Simulation summary

crystal, space group, case, experimental value, theory, remark, result
Fe3Si, Fm-3m, "-2.4% uniaxial strain along [001], other dimensions held", "unstrained Fe3Si (Cu2MnAl type, Fm-3m): ordered moment 2.15 μB (for Fe, Fe II site)", LDA (VWN), -, density of states within about 0.2 eV of the Fermi level 1.008 states/eV per atom; mean Fermi velocity 1.928 10⁵ m/s; spin polarisation near the Fermi level 16.63 %; largest spin moment on one atom 2.450 μB
HfZrN2Se, No. 12, -, -, PBEsol, -, formation energy -1.73 eV/atom
RbNaPtH2, R3m, -, -, MACE-MPA-0+D3(BJ) (machine-learned potential), -, volume 23.3 Å³/atom
VMo, No. 65, -, -, r2SCAN, -, density 8.438 g/cm³; mean distance to the nearest neighbour 2.612 Å; lattice constant a 3.075 Å; lattice constant b 4.451 Å; lattice constant c 4.224 Å; mean distance from the Mo site to its 12 nearest neighbours 2.795 Å
TiIrGe, P-6m2, -, -, r2SCAN, without LO-TO splitting, highest zone-center phonon 260 cm-1
Sr2OsRuFe2Si4, No. 21, -, -, PBEsol, not the ground state, volume 17.0 Å³/atom
Ga2AlN2As, No. 156, -, -, SOGGA, -, density of states within about 0.2 eV of the Fermi level 0.177 states/eV per atom
PtNi4, No. 87, -1.5% uniaxial strain along [110], -, PBEsol, -, lowest optical phonon at the zone centre (negative if imaginary) 161.2 cm⁻¹